DFT results

Compound	Theory	Remark	n-type Schottky barrier height [eV]	p-type Schottky barrier height [eV]
YPd3(111) on a Mg2Ge(111) substrate	r²SCAN+rVV10 with HSE06 band edges	this method failed a lab check: a barrier's change between two metals on one substrate	-0.0255	0.447